First-principles data

Calculations on B(i) in alpha-quartz silica [P3221, trigonal] (charge +2, spin 1/2, about C1 symmetry, nucleus: Si with 4 O at 1.56 to 1.71 Å and 1 B at 2.33 Å, 2.33 Å from the atom with the most spin) with r2SCAN on HSE06 geometries (remark: this charge is never the stable one) yield a net spin on the atom (in its Voronoi cell) of 0.005 electrons. Calculations on the (V(C)–B(C)) defect complex in 4H-silicon carbide (4H polytype, charge 0, spin 1/2, on the quasi-cubic site of C and the quasi-cubic site of C, about C1 symmetry, nucleus: Si with 2 C at 1.87 Å and 1 B at 1.92 Å, 3.23 Å from the atom with the most spin) with PBEsol on HSE06 geometries yield a net spin on the atom (in its Voronoi cell) of 0.104 electrons. Calculations on a vacancy of Ge next to interstitial F in diamond-cubic Ge [Fd-3m] (at the measured lattice, charge -2, spin 1/2, about C1 symmetry, nucleus: Ge with 4 Ge at 2.46 to 2.49 Å, 4.26 Å from the atom with the most spin) with DD-PBE0 on HSE06 geometries (remark: probably depends on the cell's size; sensitive to the k-mesh) yield a net spin on the atom (in its Voronoi cell) of 0.032 electrons. Calculations on the (H(i)–N(O)) defect complex in monoclinic hafnium oxide (charge +1, spin 1/2, on the O site with 3 Hf at a mean 2.08 Å, about C1 symmetry, nucleus: O with 3 Hf at 2.05 to 2.16 Å, 2.5 Å from the atom with the most spin) with r2SCAN on HSE06 geometries (remark: this charge is never the stable one) yield a net spin on the atom (in its Voronoi cell) of 0.111 electrons. With r2SCAN on HSE06 geometries, we obtain for Ge on Si's site next to interstitial H in diamond cubic Si [Fd-3m] (charge 0, spin 1/2, about C3v symmetry, nucleus: Si with 1 H at 1.58 Å and 3 Si at 2.32 Å, 3.29 Å from the atom with the most spin) (remark: this charge is never the stable one; probably depends on the cell's size) a net spin on the atom (in its Voronoi cell) of 0.131 electrons. With r2SCAN on HSE06 geometries, we obtain for V(O) in rutile (titanium dioxide) (charge 0, spin 1, about C1 symmetry, nucleus: O with 3 Ti at 1.88 to 2.03 Å, 2.03 Å from the atom with the most spin) a net spin on the atom (in its Voronoi cell) of 0.009 electrons. With DD-PBE0 on HSE06 geometries, we obtain for a vacancy of O next to interstitial H in HfZrO4 [Pc] (polar orthorhombic phase, Hf and Zr in alternate (001) planes, charge -2, spin 1/2, on the O site with 1 Hf and 2 Zr at a mean 2.11 Å, about C1 symmetry, nucleus: Zr with 1 H at 1.99 Å and 6 O at 2.12 to 2.48 Å, with the most spin) a net spin on the atom (in its Voronoi cell) of 0.360 electrons. With HSE06, we obtain for interstitial P in zinc-blende GaP [F-43m] (charge 0, spin 1/2, about Cs symmetry, nucleus: Ga with 4 P at 2.24 to 2.40 Å, 2.24 Å from the atom with the most spin) a net spin on the atom (in its Voronoi cell) of 0.010 electrons, a net s spin on the atom (in its PAW sphere) of -0.004 electrons, a net p spin on the atom (in its PAW sphere) of -0.012 electrons and a net d spin on the atom (in its PAW sphere) of 0.017 electrons. With DD-PBE0 on HSE06 geometries, we obtain for Fe(Sn) in cassiterite (tin dioxide) (charge -1, spin 5/2, about D2h symmetry, nucleus: Fe with 6 O at 2.04 to 2.05 Å, part of the defect and with the most spin) a net spin on the atom (in its Voronoi cell) of 4.338 electrons. With DD-PBE0 on HSE06 geometries, we obtain for the (H(i)–N(O)) defect complex in sinoite (disilicon dinitride oxide) (charge -1, spin 1/2, about Cs symmetry, nucleus: Si with 1 O at 1.63 Å and 3 N at 1.71 to 1.73 Å, 3.02 Å from the atom with the most spin, mean of 2 alike) (remark: this charge is never the stable one) a net spin on the atom (in its Voronoi cell) of 0.015 electrons. Calculations on Ta(i) in β-silicon nitride [P63/m, hexagonal] (charge -2, spin 1/2, about C1 symmetry, nucleus: Si with 4 N at 1.80 to 1.95 Å and 1 Ta at 2.46 Å, 2.46 Å from the atom with the most spin) with HSE06 (remark: a lower, rearranged state exists) yield a net spin on the atom (in its Voronoi cell) of 0.005 electrons, a net s spin on the atom (in its PAW sphere) of -0.003 electrons, a net p spin on the atom (in its PAW sphere) of -0.002 electrons and a net d spin on the atom (in its PAW sphere) of 0.002 electrons. With r2SCAN on HSE06 geometries, we obtain for V(Y) in cubic yttrium oxide (charge -2, spin 1/2, on the Y site with 6 O at a mean 2.28 Å, about C1 symmetry, nucleus: Y with 6 O at 2.24 to 2.30 Å, 4.37 Å from the atom with the most spin) (remark: this charge is never the stable one) a net spin on the atom (in its Voronoi cell) of 0.001 electrons. With HSE06, we obtain for interstitial O next to interstitial O in β-Ga2O3 [C2/m] (charge -1, spin 1/2, about Ci symmetry, nucleus: Ga with 5 O at 1.84 to 1.98 Å, 1.97 Å from the atom with the most spin, mean of 2 alike) (remark: this charge is never the stable one) a net spin on the atom (in its Voronoi cell) of -0.004 electrons, a net s spin on the atom (in its PAW sphere) of -0.002 electrons and a net p spin on the atom (in its PAW sphere) of -0.004 electrons.